Within GGA-PBEsol, AlP (Cmc21) is found to have a Debye temperature from elastic wave velocities of 526.5 K. In experiments on AlP (F-43m), the Debye temperature is 687 K (300 K).
AgLa2NaTe4 (P2/m) was studied in B3LYP (remark: without LO-TO splitting), where its highest-frequency Γ mode without LO–TO splitting equals 155 cm^-1.
As3Cu2PY2Zn2 (Cm) (under biaxial strain of -1% in the (001) plane) was studied in r2SCANh+SOC, where its calculated bandgap equals 0.40 eV.
Within r2SCAN meta-GGA, Cd2Mg2SSe3 (P3m1) is found to have a ΔH_f of -1.14 eV/atom.
Within HSE03, Ge2SSe2Sn2Te (Cm) is found to have a calculated bandgap of 0.31 eV.
Within PBEsol+D3, BaF6Sn (Fm-3m) (remark: without LO-TO splitting) is found to have a highest-frequency Γ mode without LO–TO splitting of 573 cm^-1.
Within r2SCAN meta-GGA, Ti2Zn3Zr (P4/mmm) (at the lattice parameters of Ti2NbZn3) is found to have a ρ_0λ along c of 18.25 10⁻¹⁶ Ω m².
Ge2SrZn2 (C2/m) was studied in r2SCAN meta-GGA (remark: doubtful), where its electron-phonon mass enhancement parameter λ equals 0.167 and its electronic mean free path at T = 300 K equals 18.08 nm.
Within HSE06 hybrid DFT, ScZr4Cd (Cmmm) (remark: doubtful: it relaxed to a cell whose proportions differ from the given one's by over 8%) is found to have a cell volume per atom of 23.2 Å3/atom.
Within rVV10, Hf2S4Se2Ti (P-3m1) is found to have an incompressibility of 39 GPa.
AgF6Sn (P-1) (under biaxial strain of +1.5% in the (001) plane) was studied in GGA-PBEsol, where its density of states within about 0.2 eV of the Fermi energy equals 0.591 states/eV per atom, its elastic strain energy equals 0.205 meV atom⁻¹ and its direction-averaged in-plane stress σ_ip (positive for tension) equals 0.171 GPa.
Ga2MnSn6 (P-62m) was studied in GGA-PBEsol (remark: not the ground state), where its cell volume per atom equals 22.4 Å3/atom.
Within SevenNet-l3i5 (machine-learned potential), AgNaTe (P63/mmc) is found to have a lowest zone-center optical phonon frequency (negative if imaginary) of -32.87 cm^-1.
BaCu2MgP2 (P-3m1) was studied in GGA-PBEsol, where its ΔH_f equals -0.64 eV/atom.
Within PBEsol+D3(BJ), AgCl3Na2 (Immm) (under biaxial strain of -1% in the (001) plane) is found to have a cell volume per atom of 20.0 Å3/atom.
Within GGA-PBEsol, GeIr6Si (I-42m) (uniaxial strain ε = +2.25% along [001]) is found to have a lowest zone-center optical phonon frequency (negative if imaginary) of 65.23 cm^-1.
As4MgO8 (P-1) was studied in MACE-MPA-0 (machine-learned potential), where its Voigt–Reuss–Hill shear modulus equals 18.82 GPa, its E_Hill equals 47.37 GPa, its ν_H equals 0.258, its longitudinal wave velocity of the polycrystalline aggregate equals 3.896 km/s, its transverse wave speed c_T in a polycrystalline solid equals 2.224 km/s and its Debye temperature from elastic wave velocities equals 297.2 K.
Within WC, NbTaW2 (P2/m) is found to have a density of states within about 0.2 eV of the Fermi energy of 0.736 states/eV per atom and an average Fermi velocity of 5.562 10⁵ m/s.
BiCa2O6Sb (R-3) (external pressure of 2 GPa) was studied in r2SCAN meta-GGA, where its cell volume per atom equals 13.9 Å3/atom.
Within r2SCAN+D3(BJ), Cd3SnSeTe3 (R3m) (remark: doubtful) is found to have an electron effective mass m* of 0.24 m_0.
Cl2O2Sn2Zn (C2/m) was studied in HISS, where its calculated bandgap equals 3.34 eV.
Within r2SCAN+rVV10, CaN2Zr (R-3m) (external pressure of 1.5 GPa) is found to have a cell volume per atom of 13.1 Å3/atom.
Within GGA-PBEsol, alpha-Ti (P63/mmc) (-2.4% biaxial strain in the (10-10) plane) is found to have a lowest zone-center optical phonon frequency (negative if imaginary) of 126.0 cm^-1.
BaCaMg (I4mm) (+1% biaxial strain in the (110) plane) was studied in WC (remark: doubtful: it relaxed to a cell whose proportions differ from the given one's by over 8%), where its density of states within about 0.2 eV of the Fermi energy equals 0.895 states/eV per atom, its average Fermi velocity equals 3.728 10⁵ m/s, its elastic strain energy equals 0.988 meV atom⁻¹ and its direction-averaged in-plane stress σ_ip (positive for tension) equals 0.445 GPa.